CuGaO2 (space group Cmc21) | rev-vdW-DF2 | longest Ga–X distance (X = first-shell neighbor): 1.992 angstrom
Y2Ga2AlInN6 (space group P1) | PBE | longest Ga–X distance (X = first-shell neighbor): 2.041 angstrom
Ga3AsSb2 (space group Imm2, No. 44), uniaxial strain ε = +1% along [010] | PBE | longest Ga–X distance (X = first-shell neighbor): 2.701 angstrom | ⟨ε⊥⟩: -0.220 %
Ni2ZnGa (space group Pmm2), +1.5% uniaxial strain along [001] | PBE | longest Ga–X distance (X = first-shell neighbor): 3.010 angstrom | ⟨ε⊥⟩: -0.684 %
In3GaTeSe3 (space group Cm, No. 8), uniaxial strain ε = +1% along [001] | PBE+D3(BJ) | longest Ga–X distance (X = first-shell neighbor): 2.673 angstrom | ⟨ε⊥⟩: -0.290 %
In5Ga3Se5S3 (space group Pm, No. 6), under biaxial strain of +1% in the (001) plane | r2SCAN+D3(BJ) | longest Ga–X distance (X = first-shell neighbor): 2.630 angstrom | out-of-plane strain ε⊥ for the (001) orientation: -0.747 %